At the transition-state theory on rev-vdW-DF2//r2SCAN+rVV10 level, the reaction Si2H6(g) → SiH3* + SiH3* (dissociative adsorption) at two neighbouring rebonded atoms at a step's foot (bare Si and bare Si) on otherwise H-passivated Si(001)-2×1 surface with rebonded SB steps (4.73 nm² surface cell) (remark: r2SCAN+rVV10 missed its lab check on barriers) shows a log₁₀ of the rate of crossing the barrier from the gas, per free site, in s⁻¹, at p = 1 Torr and T = 400 °C of 4.1, a log₁₀ of the rate of crossing the barrier from the gas, per free site, in s⁻¹, at p = 1 Torr and T = 600 °C of 3.7, a log₁₀ of the rate of crossing the barrier from the gas, per free site, in s⁻¹, at p = 1 Torr and T = 800 °C of 3.5, a log₁₀ of the rate of crossing the barrier from the gas, per free site, in s⁻¹, at p = 1 Torr and T = 1000 °C of 3.4, a log10(k/s⁻¹) from the adsorbed state at 400 °C of 11.0 and a log10(k/s⁻¹) from the adsorbed state at 600 °C of 11.2.

At the transition-state theory on r2SCAN+rVV10 level, the reaction O-AlEt2* + NH2 → O-AlEt(CH2CH2)* + NH3 (hydrogen abstraction by a radical; following O-H* + AlEt3 → O-AlEt2* + C2H6; the grafted Al is bonded to one O and one OH of the surface) on (101)-oriented alpha-cristobalite SiO<sub>2</sub> with a silanol number of 4.9 OH/nm2 (all single silanols) (1.63 nm² supercell) (remark: not checked against measurements; depends by tenths of an eV on whether the radical is hydrogen-bonded; depends on whether the radical takes a hydrogen bond) shows a base-10 logarithm of the forward reaction rate (s⁻¹ per vacant site) for the gaseous reactant at 1 Torr and 300 °C of 5.0, a base-10 logarithm of the forward reaction rate (s⁻¹ per vacant site) for the gaseous reactant at 1 Torr and 400 °C of 4.6, a log10(k/s⁻¹) from the adsorbed state at 100 °C of 9.0, a log10(k/s⁻¹) from the adsorbed state at 200 °C of 9.4, a log10(k/s⁻¹) from the adsorbed state at 300 °C of 9.7 and a log10(k/s⁻¹) from the adsorbed state at 400 °C of 9.9.

At the transition-state theory on RPBE//r2SCAN+rVV10 level, the etch step (*Si)2Si(OH)2 + H2O(g) → (*Si)Si(OH)3 + *SiH (H2O breaking the Si-Si back bond; once the site has reacted with 1 H2O) on Si0.5Ge0.5(100)-(2×1), with one H on each dimer atom (at the Si that starts bonded to O at 1.64, O at 1.65, Si at 2.36 and Si at 2.36 Å, whose 2.36 Å bond breaks, 1.22 nm² cell) (remark: r2SCAN+rVV10 missed its lab check on barriers; one random arrangement of the alloy) shows a base-10 logarithm of the reaction rate in s⁻¹ per unoccupied site, starting from the gaseous reactant at 1 Torr and 25 °C of -20.7, a base-10 logarithm of the reaction rate in s⁻¹ per unoccupied site, starting from the gaseous reactant at 1 Torr and 250 °C of -11.2 and a base-10 logarithm of the reaction rate in s⁻¹ per unoccupied site, starting from the gaseous reactant at 1 Torr and 600 °C of -6.0.

At the transition-state theory on rev-vdW-DF2//r2SCAN+rVV10 level, the reaction SiH4(g) → SiH3* + H* (dissociative adsorption) at the two atoms of one dimer (bare Ge and bare Ge) on adsorbate-free Ge(001)-(2×1) strained biaxially by +1.5% in the surface plane (2.64 nm² surface cell) (remark: r2SCAN+rVV10 missed its lab check on barriers) shows a log₁₀ of the rate of crossing the barrier from the gas, per free site, in s⁻¹, at p = 1 Torr and T = 300 °C of -0.3, a log₁₀ of the rate of crossing the barrier from the gas, per free site, in s⁻¹, at p = 1 Torr and T = 400 °C of 0.2, a log₁₀ of the rate of crossing the barrier from the gas, per free site, in s⁻¹, at p = 1 Torr and T = 500 °C of 0.6, a log10(k/s⁻¹) from the adsorbed state at 300 °C of 6.8, a log10(k/s⁻¹) from the adsorbed state at 400 °C of 7.6 and a log10(k/s⁻¹) from the adsorbed state at 500 °C of 8.2.